Calculated properties

We ran r2SCAN meta-GGA on an In atom (neighbours O at 2.10, 2.13, 2.15, 2.17 and 2.20 Å; nearest metal In at 3.09 Å; 4.79 Å from the defect) at an O vacancy (charge +1; the missing O was bonded to 1 In and 3 Zn; nearest metals In at 1.6 Å, Zn at 2.0 Å, Zn at 2.2 Å, Zn at 2.6 Å and Zn at 3.0 Å) in amorphous oxide with a metal composition of In:Ga:Zn = 5:1:6 (remark: a learned potential made the glass; this form is never the stable one in HSE06) and found that its spin-up minus spin-down s-electron count in the atomic PAW sphere is 0.002 electrons, its p contribution to the atom's net spin in its projector augmented-wave (PAW) sphere is 0.001 electrons and its d-orbital spin population in the atom's PAW sphere is 0.001 electrons.